{"formula": "VNi₁₂In₃", "sg": "P4/mmm, no. 123", "xc": "r²SCAN", "density of states at the Fermi energy [per eV per atom]": 0.59}
{"formula": "LiBa₄Y₂Cu₅O₁₄", "sg": "Fmm2, no. 42", "xc": "r²SCAN", "density of states at the Fermi energy [per eV per atom]": 0.19}
{"formula": "Zr₂Cu₂In", "sg": "Cmmm, no. 65", "xc": "r²SCAN", "density of states at the Fermi energy [per eV per atom]": 0.53}
{"formula": "Sr₃In₃Sn₂", "sg": "Cmcm, no. 63", "xc": "r²SCAN", "density of states at the Fermi energy [per eV per atom]": 0.50}
{"formula": "Sc₃Hf₄TaN₈", "sg": "R-3m, no. 166", "xc": "r²SCAN", "density of states at the Fermi energy [per eV per atom]": 0.26}
{"formula": "Tl3Pu2O7", "sg": "Cmmm", "xc": "r²SCAN+rVV10", "density of states at the Fermi energy [per eV per atom]": 0.30}
{"formula": "Y₂MgPd₄Ge₃", "sg": "P-4m2, no. 115", "xc": "r²SCAN", "density of states at the Fermi energy [per eV per atom]": 0.51}
{"formula": "ScHf₂Pd₄Si₄", "sg": "Immm, no. 71", "xc": "r²SCAN", "density of states at the Fermi energy [per eV per atom]": 0.46}
{"formula": "TaRu", "sg": "Pmma, no. 51", "xc": "r²SCAN", "density of states at the Fermi energy [per eV per atom]": 0.45}
{"formula": "Sc₆PdAl₃", "sg": "P2₁/m, no. 11", "xc": "r²SCAN", "density of states at the Fermi energy [per eV per atom]": 0.84}
{"formula": "CoCu7", "sg": "Fm-3m", "xc": "r²SCAN", "density of states at the Fermi energy [per eV per atom]": 0.31}
{"formula": "BaLa₂Cu₆", "sg": "P6/mmm, no. 191", "xc": "r²SCAN", "density of states at the Fermi energy [per eV per atom]": 0.57}
{"formula": "Ho₂Co₃Ga₉", "sg": "Cmcm, no. 63", "xc": "r²SCAN", "density of states at the Fermi energy [per eV per atom]": 0.35}
{"formula": "TaFeNiAl", "sg": "F-43m, no. 216", "xc": "r²SCAN", "density of states at the Fermi energy [per eV per atom]": 0.20}
{"formula": "TaPd2Ag", "sg": "P4/mmm", "xc": "r²SCAN", "density of states at the Fermi energy [per eV per atom]": 0.53}
{"formula": "Np₂AmO₆", "sg": "P-3m1, no. 164", "xc": "r²SCAN+U", "density of states at the Fermi energy [per eV per atom]": 0.26}
{"formula": "TaCoB₂", "sg": "Pnma, no. 62", "xc": "r²SCAN", "density of states at the Fermi energy [per eV per atom]": 0.33}
{"formula": "ScNiPdAu", "sg": "I-4m2", "xc": "r²SCAN", "density of states at the Fermi energy [per eV per atom]": 0.37}
{"formula": "MnPd3Al2", "sg": "P4/mmm", "xc": "r²SCAN", "density of states at the Fermi energy [per eV per atom]": 0.34}
{"formula": "RhPd₄Pt₅", "sg": "P4/mmm, no. 123", "xc": "r²SCAN", "density of states at the Fermi energy [per eV per atom]": 1.46}
{"formula": "LaAg₂Sn₂", "sg": "P2₁/m, no. 11", "xc": "r²SCAN", "density of states at the Fermi energy [per eV per atom]": 0.41}
{"formula": "Sr₂Mg₂Zn₁₅", "sg": "R-3m, no. 166", "xc": "r²SCAN", "density of states at the Fermi energy [per eV per atom]": 0.37}
{"formula": "Ca₂Ir₂In₃Al", "sg": "Cm, no. 8", "xc": "r²SCAN", "density of states at the Fermi energy [per eV per atom]": 0.49}
{"formula": "PtSi", "sg": "P4/nmm, no. 129", "xc": "r²SCAN", "density of states at the Fermi energy [per eV per atom]": 0.12}
{"formula": "CdSe", "sg": "Fm-3m", "xc": "r²SCAN", "density of states at the Fermi energy [per eV per atom]": 0.039}
{"formula": "TaNb₁₄Rh", "sg": "Cmmm, no. 65", "xc": "r²SCAN", "density of states at the Fermi energy [per eV per atom]": 1.14}
{"formula": "YRuPtGe₂", "sg": "I-4m2, no. 119", "xc": "r²SCAN", "density of states at the Fermi energy [per eV per atom]": 0.39}
{"formula": "ScWRh₆", "sg": "P4/mmm, no. 123", "xc": "r²SCAN", "density of states at the Fermi energy [per eV per atom]": 0.56}
{"formula": "CrFeAl₄", "sg": "P4/mmm, no. 123", "xc": "r²SCAN", "density of states at the Fermi energy [per eV per atom]": 0.10}
{"formula": "Ca₂NiRhGe₄", "sg": "Amm2, no. 38", "xc": "r²SCAN", "density of states at the Fermi energy [per eV per atom]": 0.37}
{"formula": "AuZn₄Ga", "sg": "Imma, no. 74", "xc": "r²SCAN", "density of states at the Fermi energy [per eV per atom]": 0.25}
{"formula": "Y4FeSb", "sg": "C2/c", "xc": "r²SCAN", "density of states at the Fermi energy [per eV per atom]": 0.51}